the reaction H2* → 2 H* on Ir(111) precovered with 1.2 (MeCp) per nm², 1.61 nm² cell by optB88-vdW//rev-vdW-DF2 (remark: the same calculation in rev-vdW-DF2 missed its lab check on clean surfaces' barriers; a stray imaginary mode, so a lower structure may lie near; the saddle is mainly another motion than the bond's breaking; the clean surface's cell may differ in width; the clean surface's value is doubtful) => TS energy shift, covered minus clean surface, gas-referenced 0.04 eV
the reaction H2* → 2 H* on Al-terminated θ-CuAl2(001) precovered with 2.7 (Cp) per nm², 1.83 nm² cell by optB88-vdW//rev-vdW-DF2 (remark: the same calculation in rev-vdW-DF2 missed its lab check on clean surfaces' barriers; the clean surface's cell may differ in width) => TS energy shift, covered minus clean surface, gas-referenced 0.38 eV
reaction RuCp2* → Ru(Cp)* + (Cp)* on Ru(0001) precovered with 3.8 NH per nm², 1.59 nm² cell by RPBE//rev-vdW-DF2 (remark: the saddle is mainly another motion than the bond's breaking; it binds differently on the clean surface; the clean surface's value is doubtful) => TS energy shift, covered minus clean surface, gas-referenced 0.85 eV
reaction Rh(acac)(cod)* → Rh(cod)* + acac* on Rh(111) precovered with 5.1 H per nm², 1.57 nm² cell, acac: acetylacetonate, cod: 1,5-cyclooctadiene by optB88-vdW//rev-vdW-DF2 (remark: the same calculation in rev-vdW-DF2 missed its lab check on clean surfaces' barriers; DFT didn't follow the whole path; an earlier saddle may be higher; the clean surface's value is doubtful) => TS energy shift, covered minus clean surface, gas-referenced 0.07 eV
the reaction H2* → 2 H* on Mo(110) precovered with 8.9 Cl per nm², 1.12 nm² cell by r²SCAN+rVV10//rev-vdW-DF2 (remark: the same calculation in rev-vdW-DF2 missed its lab check on clean surfaces' barriers; it binds differently on the clean surface) => TS energy shift, covered minus clean surface, gas-referenced 0.85 eV
the reaction SiHCl3* → SiCl3* + H* on Si-terminated C54-TiSi2(111) precovered with 8.8 Si per nm², 1.36 nm² cell by optB88-vdW//rev-vdW-DF2 (remark: the same calculation in rev-vdW-DF2 missed its lab check on clean surfaces' barriers; the clean surface's value is doubtful; it binds differently on the clean surface) => TS energy shift, covered minus clean surface, gas-referenced 0.91 eV
the reaction Ir(EtCp)(cod)* → Ir(cyclo[CH2CH2CHCHCH2CHCHCH])(EtCp)* + H* on Al/Ir-terminated IrAl(110) precovered with 4.5 Al per nm², 1.79 nm² cell, cod: 1,5-cyclooctadiene by RPBE//rev-vdW-DF2 (remark: it binds differently on the clean surface) => TS energy shift, covered minus clean surface, gas-referenced -1.35 eV
fragmentation of adsorbed NH2 into adsorbed NH and one hydrogen adatom on the Si-terminated (112) face of tetragonal MoSi2 with silicon predeposited at an areal density of 16.9 atoms/nm², 1.24 nm² cell by optB88-vdW//rev-vdW-DF2 (remark: the same calculation in rev-vdW-DF2 missed its lab check on clean surfaces' barriers; the layer has a lower arrangement that the search missed; the surface itself rearranges; the layer rearranges into a lower form than its reference) => TS energy shift, covered minus clean surface, gas-referenced -0.53 eV
the reaction SiH3Cl* → SiH2Cl* + H* on Si-terminated CoSi2(111) precovered with 5.4 SiCl per nm², 1.12 nm² cell by r²SCAN+rVV10//rev-vdW-DF2 (remark: the same calculation in rev-vdW-DF2 missed its lab check on clean surfaces' barriers; DFT didn't follow the whole path; the clean surface's value is doubtful) => TS energy shift, covered minus clean surface, gas-referenced 0.25 eV
the reaction AlH(CH3)2* → Al(CH3)2* + H* on Al/Ni-terminated NiAl(110) precovered with 8.5 CO per nm², 0.94 nm² cell by optB88-vdW//rev-vdW-DF2 (remark: the same calculation in rev-vdW-DF2 missed its lab check on clean surfaces' barriers; it binds differently on the clean surface) => TS energy shift, covered minus clean surface, gas-referenced 0.89 eV